MACE-MPA-0 (machine-learned potential) run on Mo6Ti (No. 69) (remark: without LO-TO splitting) finished: highest Γ-point phonon frequency = 228 cm^-1
DFT-PBEsol run on Pd6Ca2As3 (No. 189) (remark: without LO-TO splitting) finished: highest Γ-point phonon frequency = 248 cm^-1
DFT-PBEsol run on MoW3C4 (No. 44) (remark: without LO-TO splitting) finished: highest Γ-point phonon frequency = 753 cm^-1
PET-OMAD-S (machine-learned potential) run on Zr2Hf3CN4 (No. 139) (remark: without LO-TO splitting) finished: highest Γ-point phonon frequency = 589 cm^-1
DFT-PBEsol run on W2La3N6 (No. 139) (remark: without LO-TO splitting) finished: highest Γ-point phonon frequency = 651 cm^-1
DFT-PBEsol run on Ru3RhPt2 (P3m1) (remark: without LO-TO splitting) finished: highest Γ-point phonon frequency = 283 cm^-1
DFT-PBEsol run on In2Zn4Zr3 (No. 12) (remark: without LO-TO splitting) finished: highest Γ-point phonon frequency = 236 cm^-1
MACE-MPA-0 (machine-learned potential) run on NiHfGe2 (No. 31) (remark: without LO-TO splitting) finished: highest Γ-point phonon frequency = 245 cm^-1
PET-OMat-S (machine-learned potential) run on NiCo2TaSi5 (No. 156) (remark: without LO-TO splitting) finished: highest Γ-point phonon frequency = 376 cm^-1
DFT-PBEsol run on AgBa2Si (No. 160) (remark: without LO-TO splitting) finished: highest Γ-point phonon frequency = 236 cm^-1
MACE-MPA-0+D3(BJ) (machine-learned potential) run on Sr2ZnO2I2 (I4/mmm) (remark: without LO-TO splitting) finished: highest Γ-point phonon frequency = 450 cm^-1
DFT-PBEsol run on AgIn12Bi6 (R-3) (remark: without LO-TO splitting) finished: highest Γ-point phonon frequency = 111 cm^-1
DFT-PBEsol run on PdMoHf4 (No. 123) (remark: without LO-TO splitting) finished: highest Γ-point phonon frequency = 169 cm^-1
PET-OMat-S (machine-learned potential) run on Mn5VNb4 (No. 123) (remark: without LO-TO splitting) finished: highest Γ-point phonon frequency = 328 cm^-1
SevenNet-0 (machine-learned potential) run on AlCo2Ta2 (No. 127) (remark: without LO-TO splitting) finished: highest Γ-point phonon frequency = 296 cm^-1
DFT-PBEsol run on NbVO4 (No. 51) (remark: without LO-TO splitting) finished: highest Γ-point phonon frequency = 791 cm^-1
DFT-PBEsol run on Ca3Mg3In2 (P-62m) (remark: without LO-TO splitting) finished: highest Γ-point phonon frequency = 199 cm^-1
DFT-PBEsol run on GaPt2Sc2 (No. 71) (remark: without LO-TO splitting) finished: highest Γ-point phonon frequency = 251 cm^-1
DFT-PBEsol run on Mo4W5Nb (No. 123) (remark: without LO-TO splitting) finished: highest Γ-point phonon frequency = 269 cm^-1
DFT-PBEsol run on GaCu4Pt (No. 164) (remark: without LO-TO splitting) finished: highest Γ-point phonon frequency = 236 cm^-1
MACE-MPA-0 (machine-learned potential) run on CrMoW (No. 129) (remark: without LO-TO splitting) finished: highest Γ-point phonon frequency = 277 cm^-1
DFT-PBEsol run on HfTiSi4 (F222) (remark: without LO-TO splitting) finished: highest Γ-point phonon frequency = 405 cm^-1
DFT-PBEsol run on Pd3Se2 (No. 155) (remark: without LO-TO splitting) finished: highest Γ-point phonon frequency = 223 cm^-1
PET-OMat-S (machine-learned potential) run on CuScSSe (No. 12) (remark: without LO-TO splitting) finished: highest Γ-point phonon frequency = 306 cm^-1